SnPbO3 (space group C2/m, monoclinic) was studied in LDA (remark: doubtful: it includes the strain energy of another functional's geometry), where its energy relative to the Fd-3m structure equals -85.35 meV/atom.

Within rigid-ion Morse (force field), rutile-type SiO2 is found to have an energy relative to the Fd-3m structure of 184.9 meV/atom.